Calculated properties

With ωB97X-D3(BJ), we obtain for the gas-phase proton-transfer reaction WO(OH)3F + H2O → WO(OH)4 + HF a length of the first reactant's tungsten–fluorine bond undergoing reaction of 1.91 Å, a W-F Mayer BO (reacting bond, reactant 1) of 0.87, a Hirshfeld charge of W in the first reactant of 0.91 e, a H–O bond length (reacting bond, second reactant) of 0.96 Å and a Mayer bond order of the reacting H-O bond in the second reactant of 1.00.
Calculations on the gas-phase proton-transfer reaction WH3(O)F + H2 → WH4(O) + HF with ωB97X-D3(BJ) yield a length of the first reactant's tungsten–fluorine bond undergoing reaction of 1.87 Å, a W-F Mayer BO (reacting bond, reactant 1) of 0.95, a Hirshfeld charge of W in the first reactant of 0.67 e, a bond length r(H–H) for the reacting bond of reactant 2 of 0.76 Å and a Mayer bond order of the reactive hydrogen–hydrogen bond in reactant 2 of 1.00.
With ωB97X-D3(BJ), we obtain for the TS for the abstraction WOF4 + SiCl3 → WOF3 + SiCl3F in the gas phase (doublet path) a length of the breaking W–F bond of 1.92 Å, a Mayer bond order of the scissile tungsten–fluorine bond of 0.75, a r_Si–F (forming bond) of 2.29 Å and a Mayer bond order of the incipient Si···F bond of 0.23.
With ωB97X-D3(BJ), we obtain for the transition state for the gas-phase ligand-exchange reaction WOF4 + SiCl(CH3)3 → WOClF3 + SiF(CH3)3 (singlet path) a length of the breaking W–F bond of 2.09 Å, a Mayer bond order of the scissile tungsten–fluorine bond of 0.42, a length of the breaking Si–Cl bond of 2.46 Å, a Mayer bond order of the scissile silicon–chlorine bond of 0.50, a r_W–Cl (forming bond) of 2.42 Å and a Mayer bond order of the incipient W···Cl bond of 0.68.